DFT results

Task: estimate the r2SCAN+rVV10 result for LaAg2Bi2 in Cmcm.
Answer: lowest antisite pair formation energy 1.22 eV

Task: estimate the r2SCAN+rVV10 result for V2Li6O7 in No. 2.
Answer: bulk modulus B_0 113 GPa

Task: estimate the a learned potential, on slabs that it relaxed and DFT didn't result for monoclinic hafnium oxide in No. 14.
Answer: area-weighted surface energy of the Wulff shape (MLIP-relaxed slabs, no DFT relaxation) 1.57 J/m^2, percentage area of the dominant form in the equilibrium habit, from slabs optimised with a machine-learned interatomic potential and not DFT 48 %, flatness of the Wulff polyhedron based on surface slabs relaxed only with a machine-learned force field 1.1, equilibrium morphology elongation (slabs optimised with an ML potential, not with DFT) 1.05 and ECS sphericity from MLFF-relaxed slabs without DFT relaxation 0.893

Q: What does DD-r2SCANH with spin-orbit coupling give for AgAuSe in Cmcm?
A: The E_g^dir − E_g (DD-r2SCANH) is 0.03 eV.

Task: estimate the r2SCAN result for Hg2GeSe4 in No. 82.
Answer: theoretical minimum direct energy gap 0.81 eV
In experiments on Hg2GeSe4 (I-4), the band gap is 1.17 eV (low-temperature tetragonal).

Task: estimate the r2SCAN+U result for BaCo3P4O14 in No. 14.
Answer: theoretical band-gap energy 3.63 eV

Q: What does a search for surface states (r2SCAN) give for TlY3O6 in R-3 (remark: may differ on a face or cut of like energy)?
A: The theoretical combined extension of occupied and unoccupied surface states into the gap is 2.83 eV.

Task: estimate the r2SCAN+rVV10 result for AcSb in No. 225.
Answer: bulk modulus B_0 54 GPa